Crystal; Symmetry; Method; Modulus of rigidity (Hill average) [GPa]; Young's modulus (Voigt–Reuss–Hill average) [GPa]; C11 [GPa]; C12 [GPa]; C13 [GPa]
CdGeN2 (cadmium germanium nitride); I-42d; r2SCAN meta-GGA; 73.22; 191.0; 248.4; 122.4; 138.0